amorphous InGaZnO4 (cooled at 270 K/ps), Ga atom (bonded to 4 O; 3.28 Å from the defect) at an O vacancy holding one H (charge -1; as H on metal; the missing O was bonded to 1 In, 1 Ga and 2 Zn; nearest metals Ga at 1.9 Å, Zn at 2.4 Å, Zn at 2.5 Å, In at 2.9 Å and Ga at 3.4 Å)
functional: DFT-r2SCAN
remark: such values missed their lab check; a learned potential made the glass; it may ionize in a larger cell; metals trap two of the electrons, and in HSE06 such forms are almost never as stable as charge +1
⁷¹Ga quadrupolar coupling constant C_Q: -9.2 MHz
electric-field-gradient (EFG) asymmetry η: 0.72